DFT results

* tetragonal AuNi (P4/nmm), at 8 GPa: EAM (force field) (remark: without LO-TO splitting) highest-frequency Γ mode without LO–TO splitting 242 cm-1
* delafossite CuLaO2, +2.4% biaxial strain in the (0001) plane, other dimensions held: r2SCAN strain energy per atom 14.31 meV atom⁻¹, mean in-plane stress σ∥ (positive = tensile) 5.007 GPa
* M-type TaLuO4 (C2/c): HSE06 average distance d_avg from Lu to the 8 nearest atoms 2.329 Å
* orthorhombic CoIrRuW (Pmmm): SevenNet-0 (machine-learned potential) ΔHf -0.15 eV/atom
* monoclinic ZnSn2PbSe4 (Cm): r2SCAN atomic volume 28.6 Å³ per atom
* rhombohedral ordered Mg0.5Hg0.5S (R-3m): PBEsol (remark: doubtful) electron effective mass 0.27 m₀
* NiAs-type SnAu: r2SCAN (remark: without LO-TO splitting) highest-frequency Γ mode without LO–TO splitting 158 cm-1
* rhombohedral Ti3N4 (R-3m), on the lattice of Zr3N4: BEEF-vdW lowest optical phonon frequency at Γ (imaginary shown as negative) -334.5 cm-1
* trigonal Sn3Ag2 (P-3m1): r2SCAN ρ 7.762 g/cm³, average distance from each atom to its closest neighbor 2.883 Å, lattice constant a 4.572 Å, cell length c 6.757 Å, avg. 1NN shell distance (Sn site) 3.194 Å
* tetragonal Rh2SrB2N (I4/mmm): HSEsol bulk modulus K 202 GPa
* monoclinic BaC2 (C2/c): HSE06 calculated Eg 3.25 eV
* tetragonal AgCsC2 (P4/mmm): LDA reciprocal of the direction-averaged inverse hole effective mass 0.749 m₀